First-principles data

compound & case & method & remark & isotropic hyperfine constant A$_{iso}$ of ¹¹⁵In [MHz] & principal value of A(¹¹⁵In) with the smallest magnitude [MHz] & ¹¹⁵In A-tensor principal value (middle by absolute value) [MHz] & ¹¹⁵In hyperfine coupling tensor principal component (largest in magnitude) [MHz] \\
\hline
underdense amorphous InGaZnO$_4$ of density 5.53 g/cm³ & In atom (neighbours O at 2.07, 2.07, 2.08 and 2.10 Å; nearest metal Zn at 3.09 Å; 2.3 Å from the defect) at an O vacancy with one H 3.2 Å away (charge 0; as H on metal; the missing O was bonded to 3 In and 1 Ga; the metals nearest to the vacant site are In at 1.9 Å, Zn at 2.1 Å, In at 2.3 Å, Ga at 3.0 Å and Ga at 3.5 Å) & LAK on r²SCAN geometries & not checked against measurements; a learned potential made the glass; the isotropic part lacks core polarization; this form is never the stable one in HSE06 & 400 & 390 & 393 & 417 \\